Calculated properties

formula, case, functional, remark, ⁵⁹Co NQCC [MHz]
monoclinic HfO2, "Co_i, charge 0, spin 1/2, about C1 symmetry, nucleus: Co with 4 O at 1.92 to 2.16 Å and 5 Hf at 2.60 to 2.75 Å, part of the defect and with the most spin", PBEsol on HSE06 geometries, not checked against measurements, 125